Task: estimate the r²SCAN result for Al (Fm-3m, no. 225) (tensile axis [100], superimposed isotropic tension held at 2 GPa, remaining stresses relaxed, with the hydrostatically expanded crystal as the stress and strain reference).
Answer: transverse strain (along [010], at 15% tensile strain) -3.0 % and transverse strain (along [010], at 17.5% tensile strain) -3.3 %

Task: estimate the GGA-PBEsol result for Fe (Im-3m) (in tension along [111], other stresses relaxed).
Answer: transverse strain (perpendicular to the load and to [1-10], at 1% tensile strain) -0.3 %, transverse strain (perpendicular to the load and to [1-10], at 2.5% tensile strain) -0.6 %, transverse strain (perpendicular to the load and to [1-10], at 5% tensile strain) -1.2 %, transverse strain (perpendicular to the load and to [1-10], at 7.5% tensile strain) -1.8 %, transverse strain (perpendicular to the load and to [1-10], at 10% tensile strain) -2.3 % and transverse strain (perpendicular to the load and to [1-10], at 12.5% tensile strain) -2.8 %